Formula & System & Functional & Remark & Solute–vacancy binding energy for an adjacent Nb vacancy (positive = attraction) [eV] & Migration barrier into a neighboring Nb vacancy [eV] \\
\hline
substitutional Y on the Nb site in amorphous Ni$_{60}$Nb$_{40}$ & mean over sites & r2SCAN meta-GGA & not checked against measurements; a learned potential made the glass; only 1 site gave a value; sites were chosen for an easy hop of the host's atom & 0.26 & 0.11 \\